First-principles data

Task: estimate the HSE06 result for the point defect Os_{Mg} in periclase (magnesia) (charge +3, spin 3/2, about Oh symmetry, nucleus: Os with 6 O at 1.96 to 1.97 Å, part of the defect and with the most spin) (remark: transition-metal guests' couplings missed their lab check; much of the isotropic part may be the PAW potential's error; the PAW potential made test molecules' isotropic parts too large; the orbital term is left out, and may be large; the isotropic part lacks core polarization; in a test radical the isotropic part was over 25% off the all-electron value).
Answer: osmium-189 hyperfine tensor eigenvalue closest to zero -323 MHz, intermediate-magnitude principal value of the ¹⁸⁹Os hyperfine tensor -323 MHz and largest-magnitude principal value of the ¹⁸⁹Os hyperfine tensor -323 MHz